- bare TiN(100) slab, reaction [C4H9S]* + TiBr4 → Br* + [C4H9S]TiBr3 at a full inhibitor layer of butanethiol (bound by BuSH → C4H9S* + ½ H2; 5.6 per nm²), less one molecule per cell,, 1.78 nm² slab cell, gas phase at 10 Pa: transition-state theory on optB88-vdW//r²SCAN+rVV10 (remark: not checked against measurements; from a constrained structure, not a true saddle; in the adsorbed product the ligand only bridges to the surface; other bonds change too; the reference layer relaxed to a lower form; with estimated vibrations) log10(r_net / s⁻¹) per site at 250 °C, competing reactions neglected -16.4, log10(r_net / s⁻¹) per site at 400 °C, competing reactions neglected -13.0, log10(r_net / s⁻¹) per site at 550 °C, competing reactions neglected -10.8
- amorphous HfO2 with 6.7 OH per nm², reaction O-[C2H6ClSi]* + HfCl4 → O-HfCl3* + [C2H6ClSi]Cl at a full inhibitor layer of dichlorodimethylsilane (bound by SiMe2Cl2 + H* → SiC2H6Cl* + HCl; 3.3 per nm²), 1.19 nm² cell, gas at 10 Pa: transition-state theory on rev-vdW-DF2//r²SCAN+rVV10 (remark: not checked against measurements; from a constrained structure, not a true saddle; one patch of a glass that a learned potential made; with estimated vibrations) log10(r_net / s⁻¹) per site at 150 °C, competing reactions neglected -22.2, log10(r_net / s⁻¹) per site at 250 °C, competing reactions neglected -18.2, log10(r_net / s⁻¹) per site at 350 °C, competing reactions neglected -15.5
- clean (110) facet of W, reaction MoCl5 → MoCl5* (between the inhibitors) at a full inhibitor layer of FC6H4NH2 (bound by FC6H4NH2 → C6H5NF* + ½ H2; 2.7 per nm²), 1.48 nm² slab cell, gas phase at 10 Pa: transition-state theory on r²SCAN+rVV10 (remark: not checked against measurements; each molecule is taken to wait as the bound ion; from a constrained structure, not a true saddle; the adsorbed precursor is ionized, so this holds only at about one per cell; the inhibitors move aside, over an unknown barrier; the top may be a constrained point on the way into the layer; with estimated vibrations) log10(r_net / s⁻¹) per site at 250 °C, competing reactions neglected -2.5, log10(r_net / s⁻¹) per site at 400 °C, competing reactions neglected 0.3, log10(r_net / s⁻¹) per site at 550 °C, competing reactions neglected 0.2
- clean (0001) facet of Ru, reaction Ni(dmap)2 → C10H23N2NiO2* + H* (by C-H scission; Ni(dmap)2 = bis(1-dimethylamino-2-propoxo)nickel), 1.57 nm² slab cell, gas phase at 10 Pa: transition-state theory on r²SCAN+rVV10 (remark: this method missed its lab check on sticking probabilities; the adsorbed molecule has a nearly broken bond; with estimated vibrations) log10(r_net / s⁻¹) per site at 150 °C, competing reactions neglected 4.2, log10(r_net / s⁻¹) per site at 250 °C, competing reactions neglected 4.2, log10(r_net / s⁻¹) per site at 350 °C, competing reactions neglected 4.1, log10(r_net / s⁻¹) per site at 450 °C, competing reactions neglected 4.1
- clean (111) facet of Cu, reaction [C3H7O]* + HfCp(NMe2)3 → NMe2* + [C3H7O]Hf(C5H5)(NMe2)2 (HfCp(NMe2)3 = (cyclopentadienyl)tris(dimethylamido)hafnium) at a full inhibitor layer of isopropanol (bound by iPrOH → C3H7O* + ½ H2; 3.4 per nm²), less one molecule per cell,, 1.48 nm² slab cell, gas phase at 10 Pa: transition-state theory on r²SCAN+rVV10 (remark: not checked against measurements; a lower path may exist; with estimated vibrations) log10(r_net / s⁻¹) per site at 150 °C, competing reactions neglected -12.3, log10(r_net / s⁻¹) per site at 250 °C, competing reactions neglected -11.0, log10(r_net / s⁻¹) per site at 350 °C, competing reactions neglected -10.1
- amorphous TiO2 with 4.1 OH·nm⁻² following the surface reaction O-H* + Mo(cht)(CO)3 → O-Mo(CO)3(cht·H)*, reaction Mo(CO)3(cht·H)* + H2 → Mo(CO)2(cht·H)(H2)* + CO, 1.46 nm² slab cell, gas phase at 10 Pa: transition-state theory on optB88-vdW//r²SCAN+rVV10 (remark: not checked against measurements; a lower path may exist; one patch of a glass that a learned potential made; the ligand could probably leave far faster unaided) log10(r_net / s⁻¹) per site at 150 °C, competing reactions neglected -7.0, log10(r_net / s⁻¹) per site at 250 °C, competing reactions neglected -4.7, log10(r_net / s⁻¹) per site at 350 °C, competing reactions neglected -3.2, log10(r_net / s⁻¹) per site at 450 °C, competing reactions neglected -2.2
- amorphous MoO3 with 4.1 OH per nm² (a model of molybdenum's native oxide), MoO2Cl2 adsorbed on a full inhibitor layer of acetic acid (bound by AcOH + OH* → C2H3O2* + H2O; 4.1 per nm²), 1.46 nm² cell: transition-state theory on rev-vdW-DF2//r²SCAN+rVV10 (remark: not checked against measurements; a structure isn't fully relaxed; one patch of a glass that a learned potential made; the reference layer relaxed to a lower form; with estimated vibrations) log10(k_des/s⁻¹) for molecular desorption at 250 °C 12.6
- hydroxylated m-ZrO2(-111) surface (bridging OH density 4.5 nm⁻²) with the adsorbed O-MoOCl3* formed by O-H* + MoOCl4 → O-MoOCl3* + HCl, reaction MoOCl3* + H2 → MoHCl3(OH)*, in-plane cell area 1.33 nm²: HSE06-D3(BJ)//r²SCAN+rVV10 (remark: not checked against measurements) Ea from the adsorbed state 1.93 eV, TS energy relative to separated reactants 1.73 eV, adsorbed-product state energy with respect to the isolated reactants 0.36 eV
- amorphous SiO2 with 4.1 F per nm², methoxo(methyl)bis(methylcyclopentadienyl)hafnium adsorbed, 1.45 nm² cell: r²SCAN+rVV10 (remark: one patch of a glass that a learned potential made; the adsorbed molecule has a nearly broken bond; the slab has a lower form) shortest distance from the molecule's O to the surface's Si 1.71 Å, shortest distance from the molecule's Hf to the surface's F 2.20 Å, maximum relative elongation of the molecule's Hf–O bonds on adsorption 20 %, sum of the Bader net atomic charges over the adsorbed molecule 0.03 e
- bare NiAl(110) slab, reaction MoOCl4 → MoOCl3* + Cl*, 0.92 nm² slab cell, gas phase at 10 Pa: transition-state theory on optB88-vdW//r²SCAN+rVV10 (remark: r2SCAN+rVV10 missed its lab check on sticking probabilities) log10 of the first-order rate constant for reaction of the adsorbed species, in s⁻¹, at 250 °C 11.6
- disordered RuO2 layer on Ru(0001), with 3.8 OH per nm² (a model of ruthenium's native oxide), tetrakis(dimethylamido)hafnium adsorbed on a full inhibitor layer of pyridine (bound by pyridine → pyridine*; 1.9 per nm²), less one molecule per cell,, 1.57 nm² cell: transition-state theory on r²SCAN+rVV10 (remark: not checked against measurements; one patch of a glass that a learned potential made; with estimated vibrations) activation energy for molecular desorption from the Arrhenius equation at 250 °C 1.94 eV, log10(A_des / s⁻¹) for molecular desorption at 250 °C 22.2, log10(k_des/s⁻¹) for molecular desorption at 150 °C -0.9, log10(k_des/s⁻¹) for molecular desorption at 250 °C 3.5, log10(k_des/s⁻¹) for molecular desorption at 350 °C 6.5
- bare Mo(110), reaction MoO2Cl2 → MoO2Cl* + Cl* at a full inhibitor layer of hexanethiol (bound by HexSH → C6H13S* + ½ H2; 5.9 per nm²), less one molecule per cell,, 1.54 nm² cell: rev-vdW-DF2//r²SCAN+rVV10 (remark: not checked against measurements; the inhibitors move aside, over an unknown barrier; the reference layer relaxed to a lower form) adsorbed-product state energy with respect to the isolated reactants -2.89 eV
- bare cubic TaN(100), distorted, reaction aniline → C6H6N* + H* (by C-H scission, on the surface's metal atoms), 1.54 nm² cell, gas at 10 Pa: transition-state theory on optB88-vdW//r²SCAN+rVV10 (remark: r2SCAN+rVV10 missed its lab check on sticking probabilities; a structure isn't fully relaxed; its electronic state is in doubt; the ideal slab's distortion is peculiar to this cell) Arrhenius activation energy of the reaction from the adsorbed state at 250 °C 1.19 eV, log10 of the first-order rate constant for reaction of the adsorbed species, in s⁻¹, at 250 °C 2.2, log10 of the back-reaction rate constant in s⁻¹ at 250 °C -0.5, log10 of the reactive sticking probability at 250 °C 0.0
- bare WC(0001), W termination, reaction Ru(tmm)(CO)3 → C7H5O3Ru* + H* (by C-H scission; Ru(tmm)(CO)3 = tricarbonyl(trimethylenemethane)ruthenium), in-plane cell area 0.88 nm²: r²SCAN+rVV10 Bader partial charge on the reacting C atom in the transition-state structure -0.60 e, Bader partial charge on the reacting H atom in the transition-state structure -0.17 e
- bare Ir(111), reaction MoF6 → MoF5* + F*, 1.02 nm² cell: r²SCAN+rVV10 (remark: this method missed its lab check on barriers; a higher saddle may lie on the way; the adsorbed molecule has a nearly broken bond; the saddle may be that of another motion) Ea from the adsorbed state 0.21 eV
- bare CoSi2(111), ending in a Si-Co-Si trilayer, reaction [C6H6N]* + Ru(tmm)(CO)3 → [C6H6N]Ru(tmm)(CO)2* + CO (Ru(tmm)(CO)3 = tricarbonyl(trimethylenemethane)ruthenium) at a full inhibitor layer of aniline (bound by aniline → C6H6N* + H*; 3.6 per nm²), less one molecule per cell,, 1.10 nm² cell: rev-vdW-DF2//r²SCAN+rVV10 (remark: not checked against measurements; a lower path may exist; from a constrained structure, not a true saddle) TS energy relative to separated reactants 1.75 eV
- H-capped silicon (100)-(2×1) surface, one H on each atom of the dimers, reaction NiCp2 → NiC10H10* (in which the surface's Si-Si bond parts; NiCp2 = bis(cyclopentadienyl)nickel), in-plane cell area 1.18 nm²: optB88-vdW//r²SCAN+rVV10 (remark: not checked against measurements) adsorbed-product state energy with respect to the isolated reactants -1.18 eV
- clean (111) facet of Pt, reaction C4H10O3P* + H2O → BuPO3H2 + OH* at a full inhibitor layer of butylphosphonic acid (bound by BuPO3H2 → PC4H10O3* + ½ H2; 4.8 per nm²), 1.67 nm² slab cell, gas phase at 10 Pa: transition-state theory on rev-vdW-DF2//r²SCAN+rVV10 (remark: r2SCAN+rVV10 missed its lab check on layers' densities and losses; a higher saddle may lie on the way; other bonds change too) log10(r_net / s⁻¹) per site at 150 °C, competing reactions neglected -17.4, log10(r_net / s⁻¹) per site at 250 °C, competing reactions neglected -12.1, log10(r_net / s⁻¹) per site at 350 °C, competing reactions neglected -8.9, log10(r_net / s⁻¹) per site at 450 °C, competing reactions neglected -7.3
- amorphous Ta2O5 surface with an OH density of 4.7 nm⁻², reaction Ru(tmm)(CO)3 → Ru(tmm)(CO)2* + CO (Ru(tmm)(CO)3 = tricarbonyl(trimethylenemethane)ruthenium) at a full inhibitor layer of butylphosphonic acid (bound by BuPO3H2 + OH* → PC4H10O3* + H2O; 4.7 per nm²), 1.27 nm² slab cell, gas phase at 10 Pa: transition-state theory on ωB97M-V//r²SCAN+rVV10 (remark: not checked against measurements; a structure isn't fully relaxed; from a constrained structure, not a true saddle; one patch of a glass that a learned potential made; other bonds change too; the final products' energy is unknown; the inhibitors move aside, over an unknown barrier; the slab has a lower form; with estimated vibrations) log10(r_net / s⁻¹) per site at 150 °C, competing reactions neglected -113.4, log10(r_net / s⁻¹) per site at 250 °C, competing reactions neglected -91.9, log10(r_net / s⁻¹) per site at 350 °C, competing reactions neglected -77.2
- clean (0001) facet of Co, reaction Si(nPr)(OMe)3 → Si(nPr)(OMe)2* + OMe* (Si(nPr)(OMe)3 = trimethoxy(propyl)silane), in-plane cell area 1.47 nm²: r²SCAN+rVV10 (remark: this method missed its lab check on barriers; a higher saddle may lie on the way; a lower path may exist) Ea from the adsorbed state 0.78 eV, TS energy relative to separated reactants -0.73 eV
- amorphous WO3 with 4.1 OH per nm² (a model of tungsten's native oxide), carrying the product of O-H* + MoCp2H2 → O-MoH2(C5H5)* + CpH, reaction MoH2(C5H5)* + H2 → MoH3(C5H5)* + H* (with that H on an atom that held the fragment), 1.46 nm² slab cell, gas phase at 10 Pa: transition-state theory on r²SCAN+rVV10 (remark: not checked against measurements; a higher saddle may lie on the way; an unconfirmed saddle; one patch of a glass that a learned potential made) Arrhenius activation energy of the reaction from the adsorbed state at 250 °C 0.74 eV, log10 of the prefactor of the reaction from the adsorbed state in s⁻¹ at 250 °C 10.7, log10 of the first-order rate constant for reaction of the adsorbed species, in s⁻¹, at 250 °C 3.6, log10 of the site-normalized forward reaction rate in s⁻¹ at 250 °C, treating the reaction as irreversible -4.5
- non-crystalline Si3N4 with 4.3 surface NH2 and 4.3 surface NH per square nanometer, reaction N-H* + CCTBA → N-Co2(CO)6(C6H10·H)* (with further changes of bonds; CCTBA = dicobalt hexacarbonyl tert-butylacetylene), in-plane cell area 1.16 nm²: ωB97M-V//r²SCAN+rVV10 (remark: not checked against measurements; its edge-sharing tetrahedra may be unusually reactive; its electronic state is in doubt; one patch of a glass that a learned potential made; other bonds change too; the slab has a lower form) adsorbed-product state energy with respect to the isolated reactants -0.12 eV